First-principles data

Ti2Pd5Au [Pbam] was studied in r2SCAN, where its ΔHf equals -0.6 eV per atom.